DFT results

Sc2HfWOs4 in R-3m / r2SCAN meta-GGA / shear modulus: 128 GPa / Young's modulus: 326 GPa
CsV9Sn7Sb4 in P6/mmm, hexagonal / r²SCAN+rVV10 / maximum atomic magnetic moment μ_max: 1.59 μ_B / saturation magnetisation μ_0M_s: 0.02 T / absolute DOS spin polarization at EF: 2 % / ferromagnetic stabilization energy relative to the lowest competing magnetic order: -32.7 meV per magnetic atom
ZrTa2Be2C4 in R-3m, rhombohedral / r2SCAN meta-GGA / cell volume per atom: 10.1 Å3/atom
(01-15)-oriented BaPdPt2 surface in R-3m, rhombohedral / DFT (PBEsol) / workfunction: 3.15 eV